hybrid DFT (HSE06) predicts that Al1 Ga1 In2 Sc8 (space group Imm2) (+1.5% (100) biaxial strain) has a mean density of states in a window of roughly ±0.4 eV centred on E$_{F}$ of 0.871 states/eV per atom.
MACE-MPA-0 (machine-learned potential) gives N4 Rb2 Ti1 W1 (space group I$\bar{4}$) (remark: doubtful: the cell is unstable against strain in DFT) a bulk modulus B$_{0}$ of 55 GPa.